Simulation summary

1. LaCl3(10-10), top La atom (originally bonded to 8 Cl) carrying 1 H (the surface has 1 Cl fewer), cell area 1.96 nm²: r²SCAN+rVV10 atoms-in-molecules (AIM) Bader charge of La 2.12 e, outward displacement Δz of the lanthanum atom -0.17 Å, minimum bond length of the La atom to the surface 2.82 Å, N_b(La–surface), remaining 7